DFT results

Task: estimate the rev-vdW-DF2 result for the reaction Ta(NH2)(Cp)* → Ta(NH2)* + (Cp)* on N-terminated ε-TaN(10-11) (remark: the saddle has no imaginary mode on a rigid slab; the surface itself rearranges).
Answer: breaking Ta-C bond distance at the TS 3.13 angstrom, net Bader charge on the adsorbate in the activated complex 0.12 e and ΔZPE‡ (forward) -0.01 eV